DFT results

formula	case	theory	remark	stable charge with the Fermi level at the VBM of GaN [e]	stable charge with the Fermi level at the CBM of GaN [e]
interfacial N dangling bond backed by two Si and one Ga, with F added, in Si3N4 on the polar faces of GaN	interface 1 between GaN (Ga face, (0001)) and amorphous Si3N4, 1.1 Å into the Si3N4	DFT (r2SCAN)	one site in one model; shallow levels aren't counted; a lower structure may be missing; the passivant doesn't stay bonded at the defect; the defect moves or rebonds away from this site	-1	-2
Si on Ga's site with added H near the interface of Al2SiO5 on GaN(0001)	distance from interface 1 3.5 Å, within GaN, (0001) Ga-face in contact with Al2SiO5	DFT (r2SCAN)	one site in one model; shallow levels aren't counted; the passivant doesn't stay bonded at the defect	2	0.00
an N vacancy near the interface of HfO2 on GaN(0001)	3.5 Å into the GaN from interface 2, the N face, (000-1), of GaN against HfO2, at a site bonded to 4 Ga	TASK	one site in one model; shallow levels aren't counted	3	-1
near-interfacial oxygen vacancy in the Al2O3/GaN(0001) system	interface 1 between GaN (Ga face, (0001)) and amorphous Al2O3, 4.8 Å into the Al2O3	TASK	one site in one model; shallow levels aren't counted; a lower state of another sort isn't counted; a lower structure may be missing	2	0.00
•N≡Ga3 dangling bond with an added F, near the interface of SiO2 on polar-face GaN	distance from interface 2 1.1 Å, within GaN, (000-1) N-face in contact with SiO2	hybrid DFT (HSE06)	one site in one model; shallow levels aren't counted; a lower structure may be missing; the passivant doesn't stay bonded at the defect; the defect moves or rebonds away from this site; the carrier is trapped on other atoms nearby	1	-2
Si on Ga's site with added H near the interface of pseudomorphic Al0.25Ga0.75N on GaN(0001)	4.2 Å into the Al0.25Ga0.75N from interface 1, the Ga face, (0001), of GaN against Al0.25Ga0.75N	DFT (r2SCAN)	one site in one model; shallow levels aren't counted; the passivant doesn't stay bonded at the defect; its depth differs with its charge	2	0.00